hydroxylated m-ZrO2(-111) at a bridging OH coverage of 4.5 nm⁻², C atom (bonded to 3 H and N; one of 8 alike) of intact adsorbed Hf(NMe2)4, coverage 0.75 per nm² by PBEsol ΔSCF on r2SCAN+rVV10 geometries (remark: not checked against measurements; a bond of the surface opens) -> carbon 1s core-electron binding-energy shift relative to C bonded to 3 H and N in gaseous Hf(NMe2)4, averaged over 8 such atoms -1.07 eV
a-Al2O3 functionalized with OH at 7.2 groups/nm², C atom (bonded to 2 H, N and C; one of 4 alike) of intact adsorbed Zr(NEtMe)4, coverage 0.45 per nm² by r2SCAN ΔSCF on r2SCAN+rVV10 geometries (remark: not checked against measurements; one small patch, and a learned potential made the glass; the surface is metastable, as it has a lower form; at best metastable, as a reacted form is lower; a bond of the surface opens) -> C 1s XPS binding-energy shift from gaseous TEMAZ C bonded to 2 H, N and C -0.05 eV, initial-state part of the C 1s shift (relative to C bonded to 2 H, N and C in gaseous Zr(NEtMe)4) 0.68 eV, final-state (screening) part of the C 1s shift (relative to C bonded to 2 H, N and C in gaseous Zr(NEtMe)4) -0.73 eV
bare Ru(0001), C atom (bonded to H, 2 C and Ru; one of 5 alike) of intact adsorbed (benzene)(1,3-cyclohexadiene)ruthenium, coverage 0.99 per nm² by RPBE ΔSCF on r2SCAN+rVV10 geometries (remark: not checked against measurements; partly dissociated, with a bond stretched by over 18%) -> core-level C 1s binding-energy shift (relative to C bonded to H, 2 C and Ru in gaseous Ru(C6H6)(chd), a weighted mean over 10 such atoms, after adding the adsorbate-free surface's work function) -0.95 eV
silanol-terminated SiO2 (α-cristobalite, (101) face) with 4.9 single ≡Si–OH sites per nm², C atom (in C2H6Al; bonded to 3 H and C) of the adsorbed product of the step O-AlEt2* → O-AlHEt* + CH2=CH2 (earlier: AlEt3 monomer binds at O-H and loses Et as C2H6), coverage 0.61 per nm² by HSE06 ΔSCF on r2SCAN+rVV10 geometries (remark: not checked against measurements; the product may have lower forms) -> E_B(C 1s) − E_B(C 1s of C bonded to 3 H and C in gaseous AlEt3) -0.69 eV
bare W(110) surface, C atom (in C6H6N; bonded to H and 2 C, and to W of the surface; C-C 1.43 to 1.46 Å, C-surface W 2.49 Å) of the adsorbed product of the step aniline → NHPh* + H* (aniline dissociates at a bond to H), coverage 0.88 per nm² by PBEsol ΔSCF on r2SCAN+rVV10 geometries (remark: not checked against measurements; the product may have lower forms) -> core-level C 1s binding-energy shift (relative to C bonded to H and 2 C in gaseous aniline, C-C 1.39 to 1.40 Å, after adding the adsorbate-free surface's work function) -0.44 eV
bare β-Si3N4(0001), C atom (bonded to 3 H and Si; C-Si 1.86 Å) of intact adsorbed SiMe3(NHSiMe3), coverage 0.67 per nm² by HSE06 ΔSCF on r2SCAN+rVV10 geometries (remark: not checked against measurements; the surface is metastable, as it has a lower form; at best metastable, as a reacted form is lower) -> core-level C 1s binding-energy shift (relative to C bonded to 3 H and Si in gaseous SiMe3(NHSiMe3)) -0.05 eV
hydroxylated monoclinic HfO2 (-111) facet with 2.3 terminal OH and 2.3 μ-OH groups per nm², C atom (bonded to H and 2 C; one of 5 alike) of intact adsorbed aniline, coverage 0.76 per nm² by r2SCAN ΔSCF on r2SCAN+rVV10 geometries (remark: not checked against measurements) -> C 1s binding energy shift referenced to the C bonded to H and 2 C in gas-phase C6H5NH2, average of 5 such atoms -0.05 eV, initial-state part of the C 1s shift (relative to C bonded to H and 2 C in gaseous aniline, a mean over 5 such atoms) 0.99 eV, final-state (screening) part of the C 1s shift (relative to C bonded to H and 2 C in gaseous aniline, a mean over 5 such atoms) -1.04 eV
Mo(110), with half a layer of O in threefold hollows (2×1), C atom (bonded to H and 2 C; one of 2 alike) of intact adsorbed (benzene)(1,3-cyclohexadiene)ruthenium, coverage 0.89 per nm² by RPBE ΔSCF on r2SCAN+rVV10 geometries (remark: not checked against measurements; partly dissociated, with a bond stretched by over 18%; at best metastable, as a reacted form is lower) -> core-level C 1s binding-energy shift (relative to C bonded to H, 2 C and Ru in gaseous Ru(C6H6)(chd), a mean over 6 such atoms, after adding the adsorbate-free surface's work function) -1.51 eV
clean AlN(10-10) slab, C atom (in C9H24HfN3; bonded to 3 H and C; one of 3 alike) of reacted Hf(NEtMe)4 (split into C9H24HfN3 (on Al and N) and C3H8N (on Al)), coverage 0.59 per nm² by HSE06 ΔSCF on r2SCAN+rVV10 geometries (remark: not checked against measurements; other products may be lower) -> carbon 1s core-electron binding energy shift (ΔCEBE) from the C site with 3 H and one C as bonded neighbours in an isolated TEMAH molecule 0.03 eV
bare Cu(111) surface, C atom (bonded to 3 H and C) of intact adsorbed AlH3(NEtMe2), coverage 1.14 per nm² by RPBE ΔSCF on r2SCAN+rVV10 geometries (remark: not checked against measurements; at best metastable, as a reacted form is lower; the hole is probably overscreened in this small cell; a charge-transfer final state, so the main line may lie higher) -> core-level C 1s binding-energy shift (relative to C bonded to 3 H and C in gaseous AlH3(NEtMe2), after adding the adsorbate-free surface's work function) -0.32 eV
bare Pd(111) surface, C atom (in C6H5CoO; bonded to O and Co, and to Pd of the surface) of the adsorbed product of the step CoCp(CO)2 → Co(C5H5)(CO)* + CO*, coverage 0.95 per nm² by RPBE ΔSCF on r2SCAN+rVV10 geometries (remark: not checked against measurements; may be in another magnetic state; the product may have lower forms) -> C 1s CLS (ref. C bonded to O and Co in gaseous Co(C5H5)(CO)2, work function of the adsorbate-free surface added) -1.93 eV
bare β-Ga2O3(010), C atom (bonded to 3 H and N; 2.3 Å above the adsorbate-free surface's top heavy atom) of intact adsorbed HfCp(NMe2)3, coverage 0.73 per nm² by HSE06 ΔSCF on r2SCAN+rVV10 geometries (remark: not checked against measurements; the surface is metastable, as it has a lower form; partly dissociated, with a bond stretched by over 18%; a bond of the surface opens) -> C 1s binding energy shift vs. C bound to 3 H and N in HfCp(NMe2)3 vapor -0.24 eV
clean TiN(100) slab, C atom (in C6H14N; bonded to 3 H and C; one of 4 alike) of the adsorbed product of the step SiH3* → SiH2* + H* (earlier: SiH3(NiPr2) dissociates at its bond to NiPr2), coverage 0.86 per nm² by RPBE ΔSCF on r2SCAN+rVV10 geometries (remark: not checked against measurements; the product may have lower forms; the hole is probably overscreened in this small cell) -> E_B(C 1s) + Φ(adsorbate-free surface) − E_B(C 1s, C bonded to 3 H and C in SiH3(NiPr2) gas) -2.16 eV
bare TiO2 anatase (101) surface, C atom (bonded to O and Co; one of 2 alike) of intact adsorbed CoCp(CO)2, coverage 0.86 per nm² by HSE06 ΔSCF on r2SCAN+rVV10 geometries (remark: not checked against measurements; less sure, as electrons probably drifted into a level that the hole pulls down) -> core-level C 1s binding-energy shift (relative to C bonded to O and Co in gaseous CoCp(CO)2) -0.09 eV
SiO2 on the (0001) and (000-1) surfaces of 4H-SiC, C atom (bonded to 4 Si at 1.86 to 1.91 Å; 3.1 Å from the defect's centre; 3.8 Å into the 4H-SiC from the interface at the Si face (0001) of 4H-SiC) at a C vacancy (charge +2; 6.4 Å into the 4H-SiC from the interface at the Si face (0001) of 4H-SiC) in a stack by PBEsol ΔSCF on HSE06 geometries (remark: atoms' shifts narrowly missed their lab check; one small model of the interface) -> C 1s BE shift (reference: mean peak position inside defect-free 4H-SiC) 0.85 eV, initial-state (IS) core-level shift ΔE_IS of C 1s, with the mean binding energy inside defect-free 4H-SiC taken as zero 1.00 eV, core-hole relaxation contribution to the C 1s chemical shift vs. the defect-free 4H-SiC interior average -0.15 eV
C in #227, substitutional Mo, charge +2, atom: C with 4 C at 1.53 to 1.62 Å and 1 Mo at 2.17 Å, 2.2 Å from the defect by r2SCAN ΔSCF (remark: such values missed their lab check; one k-point can split like atoms by about 0.3 eV) -> C 1s core-level shift (CLS) referenced to the ideal bulk crystal 2.42 eV, C 1s initial-state CLS vs. defect-free bulk 2.73 eV, final-state relaxation contribution to the C 1s BE shift from the perfect-lattice value -0.31 eV
gaseous ethylamine (EtNH2), C atom (bonded to 3 H and C), isolated molecule by all-electron r2SCAN ΔSCF on r2SCAN+rVV10 geometries -> carbon 1s core-electron binding energy shift (ΔCEBE) from C bonded to 4 H in gaseous CH4 -0.25 eV